IrPtGe₂ (P2₁/m, No. 11) by HSE06 hybrid DFT => computed band-gap energy 0.00 eV
Y2FeAl6 (Fm-3m) by HSE06 hybrid DFT => computed band-gap energy 0.00 eV
TiV₂C₂, film, in (11-20) orientation,, about 7 Å thick (on the ordered crystal's own axes), with Mo for the outermost Ti by HSE06 hybrid DFT => computed band-gap energy 0.00 eV
Pt₂PdNi₃ (P3m1, No. 156), (11-20) facet, 8.0 Å film by HSE06 hybrid DFT => computed band-gap energy 0.00 eV
ScHfZn₂ (Fm-3m, No. 225) by DFT (PBEsol) => computed band-gap energy 0.00 eV
ZnTe (F-43m, No. 216), (110) facet, 17.1 Å film by DFT-LDA => computed band-gap energy 1.69 eV; vs measured: bulk ZnTe (F-43m): band gap 2.3 eV (300 K)
Hf₂N₂Se (Immm, No. 71), (100) facet, 12.4 Å film by r²SCAN+D3(BJ) => computed band-gap energy 1.01 eV
Pt₅Al (P4/mmm, No. 123), (110) facet, 9.8 Å film by DFT-LDA => computed band-gap energy 0.00 eV
Co₄Cu₅ (I4/mmm, No. 139) by PBEsol+DMFT => computed band-gap energy 0.00 eV
BaMn₃As₃ (P6₃/m, No. 176) by HSE06 hybrid DFT => computed band-gap energy 0.00 eV
Ca₃Ag₆Sn₄Si₂ (C2/m, No. 12) by HISS => computed band-gap energy 0.00 eV
LiCNS (Pnma, No. 62), (010) facet, 7.3 Å film by r²SCAN+D3(BJ)-ATM (remark: doubtful: the cells may differ in a second way, such as a distortion that only some of them made, so their differences needn't come from the stated change) => computed band-gap energy 4.70 eV
Ag₄Cu, film, in (001) orientation,, about 11 Å thick ({103} on the underlying tetragonal axes), with Au for the outermost Ag by HISS => computed band-gap energy 0.00 eV
ZrTi5Ga2C2 (Amm2) by HSE06 hybrid DFT => computed band-gap energy 0.00 eV
ScIrO4 (P21/c), (001) surface, 10.6 Å film by HSE06 hybrid DFT (remark: doubtful) => computed band-gap energy 0.24 eV
CrIrAl₂ (Fm-3m, No. 225), (110) facet, 6.4 Å film by HSE06 hybrid DFT => computed band-gap energy 0.00 eV
Nb₃W₃Mo₂ (Immm, No. 71), (010) facet, 9.0 Å film by r²SCAN+D3(BJ)-ATM => computed band-gap energy 0.00 eV
CaYRh₄Sn₂ (P-6m2, No. 187) by HSE12 => computed band-gap energy 0.00 eV
CdHg₄SSe₄ (I-4m2, No. 119), (100) facet, 6.4 Å film by HISS => computed band-gap energy 1.84 eV
AlP₃, film, in (10-11) orientation,, about 10 Å thick by DFT-LDA => computed band-gap energy 0.54 eV
YScGa₂O₆ (P-3, No. 147) by HSE06 hybrid DFT => computed band-gap energy 4.68 eV
SrCu2Se2 (P-3m1) by N12 => computed band-gap energy 0.54 eV
LaCoPbGeSi (Imm2, No. 44) by HSE06 hybrid DFT => computed band-gap energy 0.00 eV
W₃Al₈ (C2/m, No. 12), (100) facet, 4.5 Å film by r2SCAN meta-GGA => computed band-gap energy 0.00 eV